First-principles data

We ran r2SCAN+rVV10 on CsGdHgTe3 [No. 63] and found that its formation energy per atom is -1.18 eV/atom.

When Ba12Sr4HfTi15O48 [No. 160] is calculated with r2SCANh, the formation energy per atom is -3.45 eV/atom.